Computed values

Calculations on KTeSe (space group I-42d) with r2SCAN+rVV10 yield a formation energy of -0.78 eV/atom.
With r2SCAN+rVV10, we obtain for ordered In1.5Al0.5Se2.5S0.5 (space group P31) a formation energy of -0.77 eV/atom.
With HSE, we obtain for manganese monosulfide (MnS) (space group P63mc) a formation energy of -1.21 eV/atom. Experiment gives MnS (Fm-3m) a formation enthalpy of -204.2 kJ/mol (298 K).
Calculations on Zn3Ga2Al (space group P63/mmc) with r²SCAN yield a formation energy of 0.08 eV/atom.
Calculations on IrBeP (space group P213) with r²SCAN yield a formation energy of -0.32 eV/atom.
With r²SCAN, we obtain for delta′-niobium mononitride a formation energy of -1.31 eV/atom. Experiment gives NbN (phase not stated) a formation enthalpy of -236.4 kJ/mol (298.15 K).
With r²SCAN, we obtain for Be2AlB2 (space group P-3m1) a formation energy of 0.34 eV/atom.
Calculations on Na5CN2 (space group P-3m1) with r²SCAN yield a formation energy of -0.23 eV/atom.